Calculated properties

transition-state theory on RPBE with r2SCAN+rVV10's prefactor run on a single Fe adatom on bare TiN(100) (remark: the same calculation in r2SCAN+rVV10 missed its lab check on barriers; the program warned about an electronic state) finished: per-path rate constant for hopping in the lowest-barrier direction at 25 °C = 280000 s⁻¹, per-path rate constant for hopping in the lowest-barrier direction at 100 °C = 6.8e+06 s⁻¹, per-path rate constant for hopping in the lowest-barrier direction at 250 °C = 2.6e+08 s⁻¹, per-path rate constant for hopping in the lowest-barrier direction at 400 °C = 1.9e+09 s⁻¹
transition-state theory on PBEsol with r2SCAN+rVV10's prefactor run on a single W adatom on two layers of pseudomorphic Nb on W(110) (remark: not checked against measurements; the added element's arrangement is assumed) finished: per-path rate constant for hopping in the lowest-barrier direction at 25 °C = 400000 s⁻¹, per-path rate constant for hopping in the lowest-barrier direction at 100 °C = 8.3e+06 s⁻¹, per-path rate constant for hopping in the lowest-barrier direction at 250 °C = 2.6e+08 s⁻¹, per-path rate constant for hopping in the lowest-barrier direction at 400 °C = 1.8e+09 s⁻¹
transition-state theory on r2SCAN+rVV10 run on single Mo adatom on Ta(110) with Pt in a quarter of its top layer (remark: not checked against measurements; the added element's arrangement is assumed) finished: per-path rate constant for hopping in the lowest-barrier direction at 25 °C = 8.5e-13 s⁻¹, per-path rate constant for hopping in the lowest-barrier direction at 100 °C = 8.7e-08 s⁻¹, per-path rate constant for hopping in the lowest-barrier direction at 250 °C = 0.044 s⁻¹, per-path rate constant for hopping in the lowest-barrier direction at 400 °C = 65 s⁻¹
transition-state theory on r2SCAN+rVV10 run on single Ru adatom on Cu(111) with Pt in a quarter of its top layer (remark: not checked against measurements; the added element's arrangement is assumed; only a scale, as the barrier is under 3 kT) finished: per-path rate constant for hopping in the lowest-barrier direction at 400 °C = 2e+11 s⁻¹
transition-state theory on HSE06//r2SCAN+rVV10 with r2SCAN+rVV10's prefactor run on one Mn atom adsorbed on Si(111) with each topmost Si atom capped by a single H (remark: the same calculation in r2SCAN+rVV10 missed its lab check on barriers; the adatom is metastable, as it's lower once it enters or rearranges the surface; the program warned about an electronic state; only a scale, as the barrier is under 3 kT) finished: per-path rate constant for hopping in the lowest-barrier direction at 25 °C = 7.6e+11 s⁻¹, per-path rate constant for hopping in the lowest-barrier direction at 100 °C = 1.1e+12 s⁻¹, per-path rate constant for hopping in the lowest-barrier direction at 250 °C = 1.6e+12 s⁻¹, per-path rate constant for hopping in the lowest-barrier direction at 400 °C = 2e+12 s⁻¹
transition-state theory on r2SCAN+rVV10 run on single Mo adatom on 1 ML pseudomorphic Rh/Ru(0001) (remark: not checked against measurements; the added element's arrangement is assumed) finished: per-path rate constant for hopping in the lowest-barrier direction at 25 °C = 3200 s⁻¹, per-path rate constant for hopping in the lowest-barrier direction at 100 °C = 210000 s⁻¹, per-path rate constant for hopping in the lowest-barrier direction at 250 °C = 2.5e+07 s⁻¹, per-path rate constant for hopping in the lowest-barrier direction at 400 °C = 3.6e+08 s⁻¹
transition-state theory on r2SCAN+rVV10 run on individual Cu atom on the (110) surface of Nb (remark: this method missed its lab check on barriers) finished: per-path rate constant for hopping in the lowest-barrier direction at 25 °C = 5.2e+07 s⁻¹, per-path rate constant for hopping in the lowest-barrier direction at 100 °C = 3.9e+08 s⁻¹, per-path rate constant for hopping in the lowest-barrier direction at 250 °C = 3.8e+09 s⁻¹, per-path rate constant for hopping in the lowest-barrier direction at 400 °C = 1.3e+10 s⁻¹
transition-state theory on r2SCAN+rVV10 with PBEsol's prefactor run on isolated Mo adatom on Mo(110) with in-surface Co at a concentration of 1/4 ML (remark: not checked against measurements; the added element's arrangement is assumed) finished: per-path rate constant for hopping in the lowest-barrier direction at 25 °C = 0.12 s⁻¹, per-path rate constant for hopping in the lowest-barrier direction at 100 °C = 60 s⁻¹, per-path rate constant for hopping in the lowest-barrier direction at 250 °C = 70000 s⁻¹, per-path rate constant for hopping in the lowest-barrier direction at 400 °C = 3.5e+06 s⁻¹
transition-state theory on PBEsol run on individual Ir atom on the (110) surface of Rh (remark: the same calculation in r2SCAN+rVV10 missed its lab check on barriers; functionals disagree on its spin) finished: per-path rate constant for hopping in the lowest-barrier direction at 25 °C = 0.19 s⁻¹, per-path rate constant for hopping in the lowest-barrier direction at 100 °C = 73 s⁻¹, per-path rate constant for hopping in the lowest-barrier direction at 250 °C = 63000 s⁻¹, per-path rate constant for hopping in the lowest-barrier direction at 400 °C = 2.7e+06 s⁻¹
transition-state theory on RPBE with r2SCAN+rVV10's prefactor run on single Ru atom adsorbed on Ir(111) at a biaxial strain of −1.5% (remark: not checked against measurements) finished: per-path rate constant for hopping in the lowest-barrier direction at 25 °C = 3.1e+08 s⁻¹, per-path rate constant for hopping in the lowest-barrier direction at 100 °C = 1.8e+09 s⁻¹, per-path rate constant for hopping in the lowest-barrier direction at 250 °C = 1.4e+10 s⁻¹, per-path rate constant for hopping in the lowest-barrier direction at 400 °C = 4.2e+10 s⁻¹
transition-state theory on RPBE run on single Mo adatom on Co(0001) with Ti in a quarter of its top layer (remark: not checked against measurements; the added element's arrangement is assumed) finished: per-path rate constant for hopping in the lowest-barrier direction at 25 °C = 2.2e-08 s⁻¹, per-path rate constant for hopping in the lowest-barrier direction at 100 °C = 0.00027 s⁻¹, per-path rate constant for hopping in the lowest-barrier direction at 250 °C = 13 s⁻¹, per-path rate constant for hopping in the lowest-barrier direction at 400 °C = 4900 s⁻¹
transition-state theory on r2SCAN+rVV10 run on a single Mo adatom on bare WC(0001), ending in W (remark: this method missed its lab check on barriers) finished: per-path rate constant for hopping in the lowest-barrier direction at 25 °C = 280000 s⁻¹, per-path rate constant for hopping in the lowest-barrier direction at 100 °C = 6.9e+06 s⁻¹, per-path rate constant for hopping in the lowest-barrier direction at 250 °C = 2.7e+08 s⁻¹, per-path rate constant for hopping in the lowest-barrier direction at 400 °C = 2e+09 s⁻¹
transition-state theory on PBEsol with r2SCAN+rVV10's prefactor run on single Ti atom adsorbed on monolayer 1T-HfS2 (remark: the same calculation in r2SCAN+rVV10 missed its lab check on barriers) finished: per-path rate constant for hopping in the lowest-barrier direction at 25 °C = 2.9e-09 s⁻¹, per-path rate constant for hopping in the lowest-barrier direction at 100 °C = 5.7e-05 s⁻¹, per-path rate constant for hopping in the lowest-barrier direction at 250 °C = 4.5 s⁻¹, per-path rate constant for hopping in the lowest-barrier direction at 400 °C = 2300 s⁻¹
transition-state theory on rev-vdW-DF2 run on single Ir atom adsorbed on the bare (001) surface of W2N in the tetragonal β-Mo2N structure (remark: the same calculation in r2SCAN+rVV10 missed its lab check on barriers; the adatom is metastable, as it's lower once it enters or rearranges the surface; the surface is metastable, as it has a lower form) finished: per-path rate constant for hopping in the lowest-barrier direction at 25 °C = 2.7e-14 s⁻¹, per-path rate constant for hopping in the lowest-barrier direction at 100 °C = 3.9e-09 s⁻¹, per-path rate constant for hopping in the lowest-barrier direction at 250 °C = 0.0030 s⁻¹, per-path rate constant for hopping in the lowest-barrier direction at 400 °C = 5.5 s⁻¹
transition-state theory on rev-vdW-DF2 run on a single F adatom on bare cubic TaN(100), distorted (remark: the same calculation in r2SCAN+rVV10 missed its lab check on barriers; a soft, vacancy-free slab, unlike the real crystal) finished: per-path rate constant for hopping in the lowest-barrier direction at 25 °C = 0.0048 s⁻¹, per-path rate constant for hopping in the lowest-barrier direction at 100 °C = 4.8 s⁻¹, per-path rate constant for hopping in the lowest-barrier direction at 250 °C = 13000 s⁻¹, per-path rate constant for hopping in the lowest-barrier direction at 400 °C = 1e+06 s⁻¹
transition-state theory on RPBE with PBEsol's prefactor run on adsorbed Ru monomer on Ti(0001) stretched biaxially by 1.5% (remark: not checked against measurements) finished: per-path rate constant for hopping in the lowest-barrier direction at 25 °C = 1.3e+08 s⁻¹, per-path rate constant for hopping in the lowest-barrier direction at 100 °C = 9.6e+08 s⁻¹, per-path rate constant for hopping in the lowest-barrier direction at 250 °C = 9e+09 s⁻¹, per-path rate constant for hopping in the lowest-barrier direction at 400 °C = 3.1e+10 s⁻¹
transition-state theory on rev-vdW-DF2 run on a single Mn adatom on bare β-Mo2N(001) (remark: the same calculation in r2SCAN+rVV10 missed its lab check on barriers) finished: per-path rate constant for hopping in the lowest-barrier direction at 25 °C = 510 s⁻¹, per-path rate constant for hopping in the lowest-barrier direction at 100 °C = 47000 s⁻¹, per-path rate constant for hopping in the lowest-barrier direction at 250 °C = 8.3e+06 s⁻¹, per-path rate constant for hopping in the lowest-barrier direction at 400 °C = 1.5e+08 s⁻¹
transition-state theory on PBEsol with r2SCAN+rVV10's prefactor run on single chlorine atom supported on bare α-Al2O3(0001) (remark: the same calculation in r2SCAN+rVV10 missed its lab check on barriers) finished: per-path rate constant for hopping in the lowest-barrier direction at 25 °C = 4.9e-07 s⁻¹, per-path rate constant for hopping in the lowest-barrier direction at 100 °C = 0.0030 s⁻¹, per-path rate constant for hopping in the lowest-barrier direction at 250 °C = 60 s⁻¹, per-path rate constant for hopping in the lowest-barrier direction at 400 °C = 15000 s⁻¹
transition-state theory on r2SCAN+rVV10 run on a single Co adatom on bare GaN(10-10) (remark: this method missed its lab check on barriers; a lower route may have been missed; functionals disagree on its spin) finished: per-path rate constant for hopping in the lowest-barrier direction at 25 °C = 89000 s⁻¹, per-path rate constant for hopping in the lowest-barrier direction at 100 °C = 3e+06 s⁻¹, per-path rate constant for hopping in the lowest-barrier direction at 250 °C = 1.6e+08 s⁻¹, per-path rate constant for hopping in the lowest-barrier direction at 400 °C = 1.5e+09 s⁻¹